Relaxed structures from a DFT study of Zn on Ga's site at the perfect screw dislocation in GaAs (F-43m)

They can include metastable forms and reference structures, such as a clean host or a free molecule. Learned potentials proposed many of the starting structures, and made any amorphous part.

The defect in the dipole's cell (As288Ga287Zn, charge -1), relaxed in r2SCAN:
576
Lattice="21.2493 -19.6576 2.0034 20.655 19.6576 -2.0062 0 0 16.0337" pbc="T T T"
Ga 30.105 10.234 -0.972
As 27.775 9.469 -0.758
Ga 13.843 6.887 -0.674
As 13.845 9.341 -0.743
As 25.462 6.188 -0.572
Ga 16.159 10.177 -0.595
Ga 23.126 10.262 -0.569
As 16.155 12.632 -0.559
Ga 25.429 13.56 -0.594
As 18.515 6.121 -0.503
Ga 20.828 6.961 -0.486
As 20.813 9.419 -0.529
As 23.114 12.72 -0.508
Ga 18.464 13.475 -0.473
Ga 18.547 3.667 -0.357
As 18.44 15.929 -0.325
Ga 20.738 16.786 -0.296
Ga 23.239 0.419 -0.039
Ga 40.73 0.403 0.024
As 20.662 19.235 -0.031
Ga 5.789 0.486 0.112
Ga 29.968 0.545 0.292
As 25.701 -3.645 0.394
Ga 14.122 -2.955 0.382
As 5.688 2.926 0.385
Ga 35.972 3.604 0.43
Ga 28.011 -2.767 0.455
As 33.667 2.73 0.603
Ga 8.004 3.699 0.62
As 11.852 -3.882 0.693
As 8.01 6.164 0.734
As 30.404 -6.946 0.842
Ga 11.81 -6.297 0.773
Ga 31.285 6.959 0.905
As 10.337 9.401 0.986
As 31.292 9.417 0.982
As 9.459 -6.967 1.119
Ga 10.331 6.941 1.065
Ga 32.71 -6.143 1.202
As 28.946 6.264 1.214
Ga 12.668 10.174 1.212
As 32.694 -3.66 1.297
As 12.729 2.784 1.332
Ga 28.913 3.842 1.293
Ga 26.616 10.281 1.291
As 15.021 6.089 1.377
Ga 24.307 6.999 1.446
As 17.327 9.377 1.427
As 24.296 9.457 1.419
As 26.615 12.744 1.363
Ga 14.981 13.449 1.431
Ga 7.04 -2.765 1.527
Ga 15.034 3.631 1.523
As 21.995 6.152 1.524
Ga 17.337 6.92 1.477
Ga 19.64 10.216 1.476
As 19.626 12.672 1.526
Ga 21.935 13.516 1.522
As 4.739 -3.637 1.584
Ga 35.026 -2.927 1.584
As 26.667 2.89 1.558
As 10.711 -0.567 1.659
As 19.716 2.848 1.683
Ga 22.026 3.692 1.666
As 21.899 15.969 1.68
As 34.889 -0.482 1.903
Ga 12.946 0.368 1.918
Zn 26.601 0.443 1.915
As 17.502 -0.454 2.025
As 24.359 -0.389 1.993
Ga 2.283 0.442 2.003
Ga 19.799 0.399 1.972
Ga 37.212 0.373 2.004
As 6.957 -0.33 2.095
As 20.006 -16.804 2.292
Ga 22.308 -15.949 2.307
As 22.194 -3.697 2.288
Ga 17.57 -2.904 2.275
Ga 24.486 -2.805 2.323
As 22.283 -13.496 2.444
As 19.918 -6.992 2.442
Ga 22.227 -6.142 2.446
As 15.269 -3.752 2.404
As 37.165 2.814 2.386
Ga 4.533 3.735 2.406
Ga 17.62 -12.746 2.491
Ga 24.595 -12.656 2.517
As 17.616 -10.288 2.543
As 24.593 -10.2 2.547
Ga 19.929 -9.445 2.492
Ga 15.279 -6.205 2.539
As 15.305 -13.587 2.59
As 26.911 -6.899 2.606
As 29.262 -3.621 2.609
Ga 10.611 -2.913 2.612
Ga 26.907 -9.351 2.68
As 9.176 3.015 2.722
Ga 32.456 3.625 2.743
Ga 12.965 -9.475 2.759
As 12.969 -7.026 2.773
Ga 29.242 -6.083 2.785
As 32.471 6.096 2.834
Ga 29.98 0.584 2.917
Ga 30.11 10.249 3.039
Ga 9.076 0.61 3.067
As 11.525 6.108 3.138
As 33.92 -7.032 3.201
Ga 8.288 -6.098 3.188
As 30.11 2.998 3.238
Ga 11.526 3.641 3.231
Ga 13.844 6.916 3.338
Ga 27.778 7.011 3.271
As 13.834 9.378 3.269
As 27.782 9.469 3.269
As 8.314 -3.627 3.361
Ga 31.553 -2.909 3.362
As 25.465 6.192 3.447
Ga 16.155 10.189 3.413
Ga 23.123 10.254 3.44
As 16.145 12.645 3.449
Ga 25.426 13.551 3.407
Ga 25.507 3.731 3.527
As 18.508 6.11 3.505
Ga 20.822 6.954 3.518
As 20.81 9.412 3.478
As 23.113 12.711 3.499
Ga 18.456 13.484 3.538
As 36.22 -3.754 3.569
Ga 3.544 -2.831 3.648
As 16.221 2.809 3.587
Ga 38.52 -2.905 3.696
As 23.197 2.882 3.685
Ga 18.535 3.653 3.65
As 18.426 15.939 3.686
Ga 20.726 16.793 3.717
As 38.455 -0.453 3.945
As 27.887 -0.368 3.879
Ga 23.237 0.423 3.949
As 3.386 -0.392 3.99
As 20.952 -0.423 4.007
Ga 16.265 0.37 3.968
Ga 40.746 0.404 4
As 20.636 19.242 3.993
As 13.935 -0.483 4.07
Ga 5.653 0.442 4.076
Ga 33.892 0.362 4.056
As 23.48 -16.768 4.287
Ga 18.821 -15.999 4.328
As 18.736 -3.728 4.294
Ga 21.037 -2.871 4.26
As 31.659 -0.563 4.311
Ga 18.759 -6.18 4.44
As 25.697 -3.634 4.385
Ga 14.078 -2.927 4.389
As 5.709 2.91 4.394
As 18.798 -13.542 4.474
As 25.761 -13.47 4.528
Ga 21.11 -12.696 4.457
As 21.104 -10.24 4.498
Ga 23.419 -9.394 4.534
As 16.451 -7.023 4.529
As 23.411 -6.94 4.474
Ga 28.006 -2.752 4.458
Ga 35.976 3.63 4.455
Ga 14.137 -12.767 4.641
Ga 16.453 -9.478 4.564
Ga 25.726 -6.085 4.564
As 33.674 2.781 4.64
Ga 28.075 -12.649 4.7
As 14.142 -10.313 4.712
As 28.076 -10.198 4.706
As 11.743 -3.662 4.679
Ga 7.998 3.835 4.681
Ga 11.758 -6.147 4.774
As 7.988 6.257 4.758
Ga 30.403 -9.419 4.937
As 30.411 -6.967 4.854
Ga 31.276 6.933 4.904
As 10.34 9.412 4.995
As 31.285 9.397 4.983
As 9.45 -6.944 5.136
Ga 10.336 6.955 5.072
Ga 32.763 -6.295 5.201
As 28.957 6.157 5.232
As 32.804 -3.881 5.278
Ga 28.95 3.684 5.341
Ga 12.667 10.183 5.255
Ga 26.603 10.29 5.297
As 12.722 2.734 5.37
As 15.015 6.072 5.381
As 17.326 9.373 5.43
As 24.291 9.452 5.431
As 26.599 12.743 5.375
Ga 7.06 -2.808 5.501
Ga 15.032 3.607 5.538
As 21.989 6.154 5.532
Ga 17.332 6.913 5.484
Ga 24.299 6.994 5.455
Ga 19.641 10.215 5.481
As 19.631 12.673 5.529
Ga 14.982 13.445 5.453
Ga 21.942 13.52 5.526
As 4.746 -3.653 5.584
Ga 35.072 -2.957 5.591
As 26.637 2.913 5.57
Ga 9.04 0.556 5.673
As 19.715 2.849 5.687
Ga 22.024 3.697 5.66
As 21.912 15.977 5.68
Ga 26.763 0.467 5.846
As 35.14 -0.507 5.933
As 17.493 -0.462 5.975
As 6.832 -0.387 6.025
As 24.442 -0.377 5.983
Ga 2.276 0.441 6.049
Ga 19.776 0.399 5.95
Ga 37.379 0.375 6.017
Ga 12.851 0.328 6.133
As 20.006 -16.807 6.295
Ga 22.307 -15.957 6.31
As 22.212 -3.679 6.302
Ga 17.56 -2.91 6.269
Ga 24.52 -2.817 6.333
As 15.26 -3.762 6.385
As 37.193 2.811 6.386
Ga 4.53 3.733 6.389
As 22.285 -13.502 6.45
Ga 17.626 -12.734 6.503
Ga 24.597 -12.659 6.526
Ga 19.935 -9.435 6.503
As 19.928 -6.98 6.455
Ga 15.275 -6.216 6.534
Ga 22.241 -6.133 6.456
As 15.313 -13.569 6.611
As 17.622 -10.277 6.556
As 24.589 -10.206 6.554
As 26.901 -6.926 6.607
As 29.229 -3.662 6.596
Ga 12.957 -9.485 6.732
Ga 26.908 -9.381 6.682
As 12.957 -7.029 6.72
As 9.171 2.87 6.654
Ga 29.223 -6.112 6.788
Ga 10.609 -3.015 6.826
Ga 32.426 3.636 6.782
As 32.456 6.103 6.849
As 31.649 -0.596 6.905
Ga 30.104 10.23 7.044
As 10.695 -0.59 7.084
As 11.51 6.1 7.14
Ga 8.266 -6.106 7.209
Ga 31.562 -3.021 7.167
Ga 11.481 3.638 7.207
Ga 27.772 7.014 7.245
As 33.915 -7.023 7.271
As 30.119 2.864 7.33
Ga 13.842 6.887 7.343
As 13.846 9.34 7.274
As 27.774 9.463 7.26
As 8.27 -3.649 7.402
As 25.465 6.177 7.449
Ga 16.159 10.176 7.422
Ga 23.125 10.262 7.449
Ga 25.429 13.56 7.424
As 18.514 6.122 7.514
Ga 20.826 6.961 7.529
As 20.812 9.419 7.488
As 16.156 12.632 7.458
As 23.113 12.72 7.51
Ga 18.464 13.475 7.544
As 36.216 -3.76 7.606
Ga 3.56 -2.823 7.649
As 16.244 2.816 7.603
Ga 25.49 3.717 7.587
Ga 38.513 -2.908 7.72
As 23.179 2.885 7.692
Ga 18.546 3.668 7.658
As 18.441 15.929 7.691
Ga 20.739 16.786 7.721
Ga 33.798 0.322 7.856
Ga 23.236 0.432 7.938
As 38.452 -0.46 8.018
As 3.486 -0.379 8.003
As 20.935 -0.419 7.993
As 27.783 -0.392 7.969
Ga 16.427 0.379 7.974
Ga 40.731 0.404 8.041
As 20.663 19.235 7.985
As 14.185 -0.505 8.059
Ga 5.789 0.485 8.129
As 23.473 -16.765 8.299
Ga 18.835 -15.989 8.336
As 18.723 -3.72 8.299
Ga 21.028 -2.867 8.265
Ga 29.993 0.548 8.316
Ga 18.752 -6.175 8.447
As 25.701 -3.654 8.403
Ga 14.121 -2.956 8.399
As 5.688 2.925 8.402
Ga 35.975 3.605 8.446
As 18.807 -13.536 8.481
As 25.764 -13.47 8.54
Ga 21.116 -12.694 8.463
As 21.108 -10.24 8.506
Ga 23.421 -9.398 8.544
As 16.439 -7.015 8.538
As 23.412 -6.944 8.485
Ga 28.018 -2.808 8.49
Ga 16.444 -9.472 8.574
Ga 25.729 -6.105 8.572
As 33.67 2.73 8.618
Ga 8.004 3.697 8.637
Ga 14.126 -12.75 8.653
Ga 28.072 -12.629 8.744
As 14.123 -10.286 8.721
As 28.077 -10.181 8.733
As 11.852 -3.883 8.71
Ga 11.809 -6.299 8.789
As 8.01 6.163 8.751
As 30.407 -6.952 8.861
Ga 31.283 6.95 8.921
Ga 30.412 -9.413 8.951
As 10.338 9.397 9.003
As 31.289 9.41 8.998
As 9.458 -6.971 9.136
Ga 10.332 6.938 9.082
Ga 32.714 -6.149 9.22
As 28.938 6.249 9.23
Ga 12.669 10.172 9.23
As 32.7 -3.666 9.313
As 12.728 2.783 9.349
Ga 28.949 3.824 9.308
Ga 26.615 10.278 9.307
As 15.02 6.089 9.394
As 17.326 9.377 9.444
As 24.296 9.452 9.436
As 26.615 12.741 9.379
Ga 14.982 13.448 9.448
Ga 7.04 -2.766 9.544
Ga 15.034 3.631 9.54
As 21.994 6.152 9.541
Ga 17.336 6.92 9.494
Ga 24.306 6.993 9.462
Ga 19.639 10.216 9.493
As 19.626 12.672 9.543
Ga 21.934 13.517 9.539
As 4.738 -3.637 9.601
Ga 35.031 -2.928 9.601
As 26.661 2.902 9.59
As 10.71 -0.568 9.677
As 19.715 2.849 9.7
Ga 22.022 3.694 9.683
As 21.899 15.97 9.697
As 34.891 -0.483 9.919
Ga 12.944 0.368 9.936
Ga 26.611 0.431 9.918
As 17.504 -0.453 10.043
As 24.34 -0.396 10.004
Ga 2.284 0.442 10.02
Ga 19.801 0.401 9.99
Ga 37.215 0.374 10.02
As 6.957 -0.33 10.113
As 20.007 -16.804 10.308
Ga 22.309 -15.95 10.324
As 22.199 -3.689 10.306
Ga 17.572 -2.904 10.292
Ga 24.503 -2.834 10.343
As 15.269 -3.752 10.42
As 37.167 2.814 10.402
Ga 4.534 3.734 10.423
As 22.283 -13.496 10.461
Ga 17.621 -12.744 10.508
Ga 24.595 -12.657 10.534
Ga 19.932 -9.442 10.509
As 19.922 -6.987 10.459
Ga 22.234 -6.141 10.463
As 15.306 -13.586 10.607
As 17.618 -10.285 10.559
As 24.593 -10.2 10.564
As 26.912 -6.902 10.624
Ga 15.279 -6.206 10.556
As 29.27 -3.63 10.632
Ga 10.61 -2.914 10.629
Ga 26.908 -9.356 10.697
As 9.176 3.014 10.739
Ga 12.963 -9.479 10.776
As 12.968 -7.028 10.79
Ga 29.245 -6.096 10.805
Ga 32.47 3.631 10.759
Ga 30.028 0.599 10.919
As 32.473 6.099 10.852
Ga 9.075 0.609 11.085
Ga 30.109 10.246 11.056
As 33.922 -7.035 11.219
Ga 8.287 -6.101 11.204
Ga 11.526 3.64 11.249
As 11.525 6.107 11.155
As 30.125 3.006 11.268
Ga 27.78 7.006 11.292
As 13.834 9.377 11.287
As 27.781 9.464 11.285
As 8.313 -3.629 11.378
Ga 31.566 -2.915 11.378
Ga 13.844 6.916 11.356
Ga 16.155 10.188 11.431
Ga 25.426 13.55 11.423
As 18.507 6.11 11.522
As 25.466 6.184 11.462
Ga 20.821 6.953 11.537
As 20.809 9.411 11.494
Ga 23.122 10.254 11.455
As 16.146 12.645 11.467
As 23.112 12.711 11.514
As 36.222 -3.755 11.587
As 16.22 2.809 11.603
Ga 25.496 3.725 11.586
Ga 18.456 13.484 11.555
Ga 38.522 -2.905 11.713
Ga 3.543 -2.831 11.665
As 23.189 2.885 11.708
Ga 18.535 3.653 11.669
As 18.426 15.94 11.704
Ga 20.726 16.793 11.734
As 27.913 -0.332 11.893
As 38.456 -0.453 11.962
As 3.386 -0.391 12.008
As 20.963 -0.423 12.019
Ga 16.264 0.37 11.985
Ga 23.247 0.435 11.999
Ga 40.747 0.404 12.017
As 20.636 19.242 12.01
As 13.935 -0.483 12.086
Ga 5.653 0.443 12.093
Ga 33.898 0.366 12.071
As 23.48 -16.768 12.304
Ga 18.823 -15.998 12.344
As 18.739 -3.726 12.311
Ga 21.041 -2.871 12.283
As 31.668 -0.572 12.329
As 25.694 -3.634 12.413
Ga 14.077 -2.928 12.405
As 5.709 2.91 12.412
As 18.799 -13.541 12.49
As 25.762 -13.471 12.545
Ga 21.111 -12.695 12.474
As 21.105 -10.238 12.515
As 16.452 -7.022 12.545
As 23.412 -6.938 12.493
Ga 18.762 -6.179 12.458
Ga 27.999 -2.765 12.468
Ga 35.979 3.631 12.472
Ga 16.455 -9.476 12.581
Ga 23.42 -9.394 12.552
Ga 25.729 -6.091 12.584
Ga 14.14 -12.765 12.658
Ga 28.076 -12.651 12.717
As 14.143 -10.312 12.729
As 28.077 -10.2 12.724
As 11.743 -3.663 12.695
As 33.677 2.782 12.66
Ga 7.998 3.835 12.698
Ga 11.757 -6.148 12.79
As 7.988 6.257 12.775
As 30.414 -6.972 12.872
Ga 31.277 6.935 12.924
Ga 30.405 -9.424 12.954
As 10.34 9.412 13.013
As 31.286 9.399 13.001
Ga 10.336 6.955 13.089
As 9.449 -6.946 13.153
Ga 32.764 -6.297 13.219
As 32.806 -3.883 13.3
As 28.958 6.159 13.253
Ga 12.667 10.183 13.272
Ga 26.603 10.29 13.313
As 12.722 2.734 13.387
Ga 28.951 3.688 13.374
As 15.015 6.072 13.398
As 17.326 9.373 13.447
As 24.291 9.453 13.443
As 26.599 12.743 13.39
Ga 7.06 -2.809 13.518
As 21.989 6.152 13.549
Ga 17.332 6.913 13.502
Ga 24.298 6.995 13.472
Ga 19.641 10.215 13.499
As 19.631 12.673 13.546
Ga 14.981 13.446 13.471
Ga 21.942 13.521 13.543
As 4.745 -3.653 13.6
Ga 35.073 -2.956 13.608
As 26.639 2.915 13.609
Ga 15.032 3.607 13.556
Ga 9.04 0.557 13.691
As 19.714 2.848 13.704
Ga 22.024 3.695 13.696
As 21.911 15.977 13.697
As 35.14 -0.507 13.949
Ga 26.768 0.468 13.899
As 17.496 -0.462 13.987
As 6.831 -0.387 14.042
As 24.445 -0.373 14.017
Ga 19.78 0.398 13.967
Ga 37.379 0.376 14.033
Ga 12.851 0.328 14.15
Ga 2.275 0.442 14.066
As 20.006 -16.806 14.312
Ga 22.308 -15.957 14.327
As 22.213 -3.678 14.324
Ga 17.56 -2.909 14.286
As 15.26 -3.762 14.4
Ga 24.519 -2.813 14.367
As 37.193 2.811 14.404
Ga 4.53 3.734 14.406
As 22.286 -13.502 14.467
Ga 17.626 -12.733 14.52
Ga 24.597 -12.658 14.543
Ga 19.936 -9.435 14.521
As 19.928 -6.979 14.473
Ga 22.241 -6.131 14.476
As 15.314 -13.568 14.628
As 17.623 -10.276 14.573
As 24.589 -10.205 14.572
As 26.901 -6.924 14.627
Ga 15.275 -6.215 14.55
As 29.224 -3.657 14.608
Ga 12.957 -9.484 14.75
Ga 26.908 -9.379 14.699
As 12.957 -7.029 14.737
As 9.171 2.87 14.671
Ga 29.223 -6.107 14.799
Ga 10.609 -3.014 14.842
Ga 32.419 3.638 14.805
As 31.646 -0.584 14.923
As 32.458 6.105 14.868
As 10.695 -0.589 15.1
Ga 8.267 -6.106 15.225
Ga 31.558 -3.01 15.182
Ga 11.482 3.639 15.224
As 11.51 6.101 15.158
As 33.914 -7.023 15.29
Ga 27.77 7.02 15.267
As 8.271 -3.649 15.419
As 30.117 2.874 15.36
As 36.215 -3.76 15.624
As 16.245 2.815 15.62
Ga 25.498 3.733 15.636
Ga 38.512 -2.907 15.737
Ga 3.56 -2.823 15.665
As 23.188 2.878 15.714
Ga 33.797 0.323 15.872
As 38.451 -0.46 16.035
As 3.485 -0.379 16.02
As 20.93 -0.419 16.006
As 27.768 -0.367 15.997
Ga 16.429 0.378 15.989
As 14.187 -0.505 16.074
As 23.473 -16.765 16.316
As 18.721 -3.721 16.315
Ga 21.024 -2.866 16.288
Ga 18.834 -15.989 16.354
As 18.807 -13.537 16.498
Ga 21.116 -12.694 16.48
As 21.107 -10.24 16.523
As 23.412 -6.943 16.503
Ga 18.75 -6.175 16.465
As 25.764 -13.469 16.556
Ga 16.444 -9.472 16.591
Ga 23.42 -9.396 16.561
As 16.438 -7.015 16.555
Ga 25.726 -6.094 16.59
Ga 14.126 -12.749 16.671
As 14.123 -10.285 16.738
As 28.077 -10.179 16.749
Ga 28.072 -12.627 16.761
Ga 30.411 -9.407 16.967
